Computed values

Ca₂MgPt₄Ge₃ (#115); DFT-PBEsol; N(E) within ~0.2 eV of EF 0.584 states/eV per atom; elastic tensor component C11 119.3 GPa; elastic tensor component C12 80.33 GPa; elastic tensor component C13 113.8 GPa; elastic tensor component C33 170.0 GPa; elastic tensor component C44 37.83 GPa
Ga₄PBi₃ (#160); DFT-r2SCAN; computed VBM–CBM gap 0.0 eV
LuSb₂O₄Cl (#123); DFT-r2SCAN; bulk modulus B0 88 GPa
Zr₃Se₂ (#139), at 4.5 GPa; rVV10; computed VBM–CBM gap 0.0 eV